EuOH (space group R-3m), ε<sub>biax</sub> = -3% in the (0001) plane
functional: GGA-PBEsol
lattice constant a: 3.702 Å
lattice constant c: 19.21 Å
density: 7.383 g/cm³
mean distance to the nearest neighbour: 2.264 Å
shortest distance from O to its first shell of neighbours: 2.217 Å
longest distance from O to its first shell of neighbours: 2.389 Å

Rb<sub>2</sub>CdO<sub>2</sub> (space group Ibam)
functional: HSE
remark: doubtful
hole mass (harmonic mean over directions): 3.212 m_e

CuGaSn (space group F-43m)
functional: r²SCAN
bulk modulus: 79 GPa

KRbCdZn2Se4 (space group Cm)
functional: GGA-PBEsol
lowest optical phonon at the zone centre (negative if imaginary): 31.74 cm⁻¹
mean electronic relative permittivity: 5.822
long-wavelength refractive index (mean over directions): 2.413

SrTaN<sub>2</sub> (space group R-3m)
functional: PET-MAD-S 1.6 (machine-learned potential)
volume: 13.3 Å³ per atom

Hf2InN (space group R3m)
functional: LDA (VWN)
density of states within about 0.2 eV of the Fermi level: 0.374 states/eV per atom
mean Fermi velocity: 4.671 10⁵ m/s

Pb<sub>3</sub>Cd<sub>2</sub>S<sub>3</sub>Te<sub>2</sub> (space group R3m)
functional: HSE03+SOC
theoretical band gap: 0.70 eV

Ag<sub>2</sub>PbTe<sub>3</sub> (space group Imm2)
functional: HSE
energy of formation: -0.14 eV per atom

Cd<sub>2</sub>ZnO<sub>3</sub> (space group Cc), P = 5 GPa
functional: r2SCAN50
theoretical smallest direct gap: 4.409 eV

TiNBr (space group R-3m), uniaxial strain ∥ [11-20]: -3%, transverse dimensions constant
functional: rVV10
lowest optical phonon at the zone centre (negative if imaginary): 77.68 cm⁻¹

PdAl2 (space group Fm-3m)
functional: GGA-PBEsol
remark: without LO-TO splitting
top optical phonon: 283 cm⁻¹

ZrTe2 (space group R-3m), +2.4% uniaxial strain along [11-20]
functional: r2SCAN+D3(BJ)
lowest optical phonon at the zone centre (negative if imaginary): 102.0 cm⁻¹

InAl<sub>4</sub>P<sub>4</sub>Sb (space group R3m)
functional: GGA-PBEsol
bulk modulus: 73 GPa

Al, uniaxial strain ε = -1.2% along [111]
functional: PBEsol+D3
resistivity times mean free path, ρλ (in the basal plane): 4.932 10⁻¹⁶ Ω m²
resistivity times mean free path, ρλ (along c): 5.186 10⁻¹⁶ Ω m²
energy relative to the unstrained cell: 0.879 meV/atom
uniaxial stress, positive in tension: -1.671 GPa

MgHg2S3 (space group Imm2)
functional: PET-OMat-S (machine-learned potential)
remark: without LO-TO splitting
top optical phonon: 328 cm⁻¹

CsRbCaClI<sub>3</sub> (space group Imm2)
functional: LDA
volume: 40.6 Å³ per atom

Mn<sub>3</sub>Ir (space group Pm-3n)
functional: HSE
remark: not the ground state
energy of formation: 0.02 eV per atom

TiTaCuC (space group R3m)
functional: PET-MAD-S 1.6 (machine-learned potential)
energy of formation: -0.44 eV per atom

GdSiO (space group C2/m)
functional: GGA-PBEsol
bulk modulus: 107 GPa

Be<sub>2</sub>Si<sub>2</sub>P<sub>3</sub>As (space group C2)
functional: r²SCAN
theoretical smallest direct gap: 1.414 eV

Na<sub>2</sub>MoO<sub>2</sub>Se<sub>2</sub> (space group C2/c)
functional: SevenNet-l3i5 (machine-learned potential)
remark: doubtful: it relaxed to a cell whose proportions differ from the given one's by over 8%
volume: 24.4 Å³ per atom

CsKTe (space group F-43m)
functional: GGA-PBEsol
mean electronic relative permittivity: 3.611
long-wavelength refractive index (mean over directions): 1.900
birefringence (extraordinary less ordinary index): 0.000

Sr<sub>2</sub>Y<sub>2</sub>AgAuSe<sub>2</sub>Te<sub>4</sub> (space group Amm2)
functional: r²SCAN
lattice constant a: 10.88 Å
lattice constant b: 4.374 Å
lattice constant c: 14.59 Å
density: 6.346 g/cm³
mean distance to the nearest neighbour: 2.828 Å

Ti<sub>2</sub>Cr (space group Cmcm), uniaxial strain ε = +2.4% along [010]
functional: r²SCAN
longest distance from Ti to its first shell of neighbours: 3.053 Å
mean transverse strain: -0.795 %